Computed values

HSE06 gives the (100) surface of Ag3 Ga2 Sr1 [C2/m, monoclinic] (14.8 Å slab) a workfunction of 3.26 eV.